DFT results

## In$_2$Al$_4$N$_5$P [#156]
PET-OMat-S (machine-learned potential) results
bulk modulus: 134 GPa